Calculations on triclinic Cr2MnSe4 [P-1] with optPBE-vdW yield a maximum local spin moment of 3.845 μB.
With PBEsol, we obtain for Pt substituting for Co in Ti2Co6B [Fm-3m] (1 in 24) an energy of substitution of -0.46 eV.